{"compound": "wurtzite AlN", "space_group": "P63mc", "system": "Se on N's site, charge 0, spin 1/2, about Cs symmetry, nucleus: Al with 3 N at 1.88 to 1.89 Å, 1 Se at 2.36 Å and 2 Al at 2.62 to 2.64 Å, with the most spin", "method": "hybrid DFT (HSE06)", "remark": "the isotropic part lacks core polarization", "isotropic ²⁷Al hyperfine coupling a [MHz]": 261, "axial ²⁷Al hyperfine coupling b (A∥ = a + 2b) [MHz]": 30.3}
{"compound": "alpha-Al₂O₃", "space_group": "#167", "system": "Zr atom occupying an Al lattice site next to a Ca atom occupying an Al lattice site (ZrAl–CaAl), charge -1, spin 1/2, about C3 symmetry, nucleus: Al with 6 O at 1.81 to 2.00 Å, 2.89 Å from the atom with the most spin, mean of 3 alike", "method": "PBEsol on HSE06 geometries", "remark": "the isotropic part lacks core polarization", "isotropic ²⁷Al hyperfine coupling a [MHz]": 10.5, "axial ²⁷Al hyperfine coupling b (A∥ = a + 2b) [MHz]": 0.49}
{"compound": "cubic magnesium oxide MgO", "space_group": "#225", "system": "N atom occupying an O lattice site next to an Al atom occupying a Mg lattice site (NO–AlMg), charge +1, spin 1/2, about C2v symmetry, nucleus: Al with 5 O at 1.95 to 1.99 Å and 1 N at 1.98 Å, part of the defect, 1.98 Å from the atom with the most spin", "method": "PBEsol on HSE06 geometries", "remark": "the isotropic part lacks core polarization", "isotropic ²⁷Al hyperfine coupling a [MHz]": -24.2, "axial ²⁷Al hyperfine coupling b (A∥ = a + 2b) [MHz]": 0.58}